removal of one neutral chlorine atom from a free, rearranged TeO2Cl⁺ ion to leave TeO2⁺ by ωB97M-V//ωB97X-D3(BJ) (remark: not checked against measurements) → 0 K dissociation energy 2.55 eV
dissociation of an isolated MoOCl(NH2) molecule into MoCl(NH2) and O⁻ upon capture of a free electron by ωB97M-V//ωB97X-D3(BJ) (remark: not checked against measurements; a ground state's spin is unsure) → thermochemical onset at 0 K 4.95 eV